Calculated properties

1. TaW6 (C2/m): PBEsol (remark: without LO-TO splitting) top optical phonon 217 cm-1
2. orthorhombic AlNaAsI (Fmmm, No. 69): PBE (remark: without LO-TO splitting) top optical phonon 377 cm-1
3. orthorhombic Al₂Ce₂GeSi (Imm2, No. 44): PET-OMat-S (machine-learned potential) (remark: without LO-TO splitting) top optical phonon 430 cm-1
4. InAuCuSb (P3m1): PET-OMat-S (machine-learned potential) (remark: without LO-TO splitting) top optical phonon 191 cm-1
5. MnFeNi2 (I-4m2): MEAM (force field) (remark: without LO-TO splitting) top optical phonon 267 cm-1
6. monoclinic In₃TeSeS (Cm, No. 8): PET-MAD-S 1.6+D3(BJ) (machine-learned potential) (remark: without LO-TO splitting) top optical phonon 297 cm-1
7. monoclinic Hf₆C₅ (C2/m, No. 12): PET-MAD-S 1.6 (machine-learned potential) (remark: without LO-TO splitting) top optical phonon 659 cm-1
8. tetragonal SnCs₂Br₂I₄ (I4/mmm, No. 139): PET-OMat-S (machine-learned potential) (remark: without LO-TO splitting) top optical phonon 184 cm-1
9. monoclinic ReMoS₃Se (Pm, No. 6): rVV10 (remark: without LO-TO splitting) top optical phonon 378 cm-1
10. monoclinic MoWGe₂Si₂ (C2/m, No. 12): PET-OMat-S (machine-learned potential) (remark: without LO-TO splitting) top optical phonon 372 cm-1
11. monoclinic Ni₃Mg₄ (C2/m, No. 12): MACE-MPA-0 (machine-learned potential) (remark: without LO-TO splitting) top optical phonon 301 cm-1
12. orthorhombic MoTi₃N₂ (Imm2, No. 44): PET-OMAD-S (machine-learned potential) (remark: without LO-TO splitting) top optical phonon 654 cm-1
13. monoclinic Hf₄CN₃ (C2/m, No. 12): PBEsol (remark: without LO-TO splitting) top optical phonon 638 cm-1
14. orthorhombic NbTaP₂ (Imm2, No. 44): PET-MAD-S 1.6 (machine-learned potential) (remark: without LO-TO splitting) top optical phonon 366 cm-1
15. monoclinic AlSc₄N₅ (C2/m, No. 12): SevenNet-0+D3(BJ) (machine-learned potential) (remark: without LO-TO splitting) top optical phonon 669 cm-1
16. hexagonal MoNbB₄ (P6/mmm, No. 191): PBEsol (remark: without LO-TO splitting) top optical phonon 823 cm-1
17. monoclinic Mo₂WNb₂ (C2/m, No. 12): PET-MAD-S 1.6 (machine-learned potential) (remark: without LO-TO splitting) top optical phonon 210 cm-1
18. orthorhombic NiPdGeSi (Pmm2, No. 25): MACE-MPA-0 (machine-learned potential) (remark: without LO-TO splitting) top optical phonon 267 cm-1
19. trigonal Ti₂HfN₃ (P3̄m1, No. 164): PBE (remark: without LO-TO splitting) top optical phonon 550 cm-1
20. tetragonal AlGa₄P₅ (I4̄, No. 82): PBE (remark: without LO-TO splitting) top optical phonon 418 cm-1
21. orthorhombic W₂NbTaSi₈ (Cmm2, No. 35): PBEsol (remark: without LO-TO splitting) top optical phonon 407 cm-1
22. monoclinic Ni₆Pt (C2/m, No. 12): MEAM (force field) (remark: without LO-TO splitting) top optical phonon 270 cm-1
23. orthorhombic Al₂Ga₂InP₅ (Imm2, No. 44): SevenNet-0+D3(BJ) (machine-learned potential) (remark: without LO-TO splitting) top optical phonon 412 cm-1
24. hexagonal Ni₂PAs (P6̄m2, No. 187): PBEsol (remark: without LO-TO splitting) top optical phonon 315 cm-1
25. monoclinic Au₂Sc₃CsTe₆ (C2/m, No. 12): PET-OMat-S (machine-learned potential) (remark: without LO-TO splitting) top optical phonon 226 cm-1
26. orthorhombic Th₂SiGe (Pmc2₁, No. 26): PET-MAD-S 1.6 (machine-learned potential) (remark: without LO-TO splitting) top optical phonon 282 cm-1
27. monoclinic Ge₅Si₃C₂ (Cm, No. 8): PET-MAD-S 1.6 (machine-learned potential) (remark: without LO-TO splitting) top optical phonon 679 cm-1
28. Hf2TiMoC4 (C2/m): PET-OMat-S (machine-learned potential) (remark: without LO-TO splitting) top optical phonon 697 cm-1